Calculated properties

Calculations on ordered InSb$_{0.125}$As$_{0.875}$ (space group F$\bar{4}$3m) with r2SCAN+rVV10 yield an ε$_1$ at 633 nm of 18 and an imaginary part of the dielectric function at 633 nm of 7.7.
Calculations on Pt3Zn (space group C2/m) with DFT-r2SCAN yield an ε$_1$ at 633 nm of -11 and an imaginary part of the dielectric function at 633 nm of 20.